Simulation summary

We ran r²SCAN on Li2W2O7 in P-1 (+2% biaxial strain in the (001) plane) (remark: doubtful: two programs disagree under PBEsol) and found that its directionally averaged hole effective mass (harmonic mean) is 4.638 m0. We ran PET-OMAD-S (machine-learned potential) on CaCdO2 in P4/mmm (+1.2% biaxial strain in the (001) plane) (remark: without LO-TO splitting) and found that its ω_max(Γ) is 405 cm-1. We ran PET-MAD-S 1.6 (machine-learned potential) on Ta5NbC3 in Cm and found that its volume per atom is 13.9 A^3/atom. When SrGe2Si2 in P-3m1 is calculated with r²SCAN, the C33 is 80.63 GPa, the C44 is 47.86 GPa, the νH is 0.241, the longitudinal wave speed cL in a polycrystal is 4.778 km/s, the transverse elastic wave velocity in the polycrystal is 2.790 km/s and the ΘD (elastic) is 324.3 K. When CaPbS2 in P4/mmm is calculated with GLLB-SC, the CBM effective mass is 0.19 m0. When CaCo9Cd2 in P4/mbm is calculated with PBE, the net magnetic moment μ is 1.14 μB/atom. When KLi2CrO3 in Pnma is calculated with r²SCAN, the net magnetic moment μ is 0.43 μB/atom. When Co4InAlO7 in P63/mmc is calculated with PBE+U, the volume per atom is 11.9 A^3/atom. When HfZrTi2O8 in I-4m2 is calculated with r²SCAN, the volume per atom is 12.2 A^3/atom. We ran r²SCAN on Ga3AlAs4 in P3m1 (+2.4% uniaxial strain along [0001]) and found that its calculated smallest direct gap is 0.931 eV. Experiment gives Ga0.75Al0.25As (alloy, F-43m) a band gap of 1.81 eV (film, 300 K, direct, reflectivity). We ran PBEsol on Sr2RuPbO6 in I4/m and found that its density is 6.989 g/cc, its mean nearest-neighbor separation is 2.106 Å, its a-axis length is 5.696 Å, its lattice parameter c is 8.486 Å and its mean bond length between the Pb site and its 6 nearest neighbours is 2.261 Å. We ran TPSS on Hf6CN5 in C2/m and found that its near-Fermi-level density of states (DOS, window half-width ≈ 0.4 eV) is 0.256 states/eV per atom. When α-Ta2C in P-3m1 is calculated with LDA, the near-Fermi-level density of states (DOS, window half-width ≈ 0.2 eV) is 0.236 states/eV per atom and the average Fermi velocity is 3.946 10⁵ m/s. When Al2PAs in Cm is calculated with PBE (remark: without LO-TO splitting), the ω_max(Γ) is 416 cm-1. When CdIn2Se2Te2 in C2 (+3% uniaxial strain along [100]) is calculated with PBE, the directionally averaged hole effective mass (harmonic mean) is 0.226 m0, the E(ε) − E(0) is 3.489 meV atom⁻¹ and the uniaxial stress (+ tensile, − compressive) is 1.161 GPa. When SnPtSe4 in P-3m1 is calculated with PBE+D3(BJ), the near-Fermi-level density of states (DOS, window half-width ≈ 0.2 eV) is 0.167 states/eV per atom. We ran rev-vdW-DF2 on BPS4 in I222 (+3.6% biaxial strain in the (001) plane, other dimensions held) and found that its E(ε) − E(0) is 15.16 meV atom⁻¹ and its direction-averaged in-plane stress σip (positive for tension) is 3.148 GPa. When NaV2O5 in Pmmn (started as Pmn21) is calculated with PBEsol, the maximum site-projected spin moment is 0.534 μ_B and the relative energy E_rel (reference: Cmcm structure) is -31.43 meV atom⁻¹. When a sheet of As2Se3 is calculated with HSE06@PBE, the calculated energy gap is 2.10 eV. We ran rev-vdW-DF2 on WMoS6 in Amm2 and found that its formation energy per atom is -0.29 eV per atom. We ran vdW-DF-cx on MnCl2 in C2/m (-1% uniaxial strain along [100]) and found that its maximum site-projected spin moment is 4.563 μ_B, its E(ε) − E(0) is 0.348 meV atom⁻¹ and its uniaxial stress (+ tensile, − compressive) is -0.521 GPa. When La2Ag4TlCd in P4/mmm is calculated with PBEsol, the calculated energy gap is 0.00 eV. When C15 HfMo2 is calculated with LDA (remark: without LO-TO splitting), the ω_max(Γ) is 360 cm-1. We ran PET-MAD-S 1.6 (machine-learned potential) on wurtzite LiCl (+1.5% shear strain between [0001] and [11-20]) and found that its E(ε) − E(0) is 0.129 meV atom⁻¹ and its shear stress component is 0.124 GPa. We ran r²SCAN+rVV10 on Sn3Si5 in P3m1 (on the lattice of Ge3Si5) and found that its calculated energy gap is 0.00 eV. We ran HSE06+D3(BJ) on a 2D form of InGaSe2 (+1.5% biaxial strain in its plane) and found that its calculated energy gap is 2.27 eV. When KSbO2 in R-3m is calculated with PBE (remark: doubtful: the gap is so narrow that the bands may be inverted), the directionally averaged hole effective mass (harmonic mean) is 2.088 m0. We ran PET-MAD-S 1.6 (machine-learned potential) on SnGe3Si12 in R3m (+0.75% biaxial strain in the (0001) plane) and found that its E(ε) − E(0) is 1.330 meV atom⁻¹ and its direction-averaged in-plane stress σip (positive for tension) is 1.312 GPa. When Ti2NBr in Pmm2 (+1.5% biaxial strain in the (001) plane, other dimensions held) is calculated with PBE, the near-Fermi-level density of states (DOS, window half-width ≈ 0.2 eV) is 0.598 states/eV per atom, the average Fermi velocity is 2.136 10⁵ m/s, the E(ε) − E(0) is 5.902 meV atom⁻¹ and the direction-averaged in-plane stress σip (positive for tension) is 4.405 GPa. When Na3LiFe4Se8 in P1 is calculated with r²SCAN, the net magnetic moment μ is 0.00 μB/atom. We ran PBE on Li2FeCuO4 in I-4m2 and found that its near-Fermi-level density of states (DOS, window half-width ≈ 0.2 eV) is 0.514 states/eV per atom, its degree of spin polarisation around EF is -17.46 % and its maximum site-projected spin moment is 2.665 μ_B. When ZrO2 in P42/nmc is calculated with PBE, the calculated smallest direct gap is 4.270 eV. Experimentally, ZrO2 (tetragonal, P42/nmc) has a smallest direct gap of 5.87 eV (film, nanostructure, 5 nm layers in Al2O3 nanolaminate, Al2O3 absorption subtracted, optical transmission and reflection).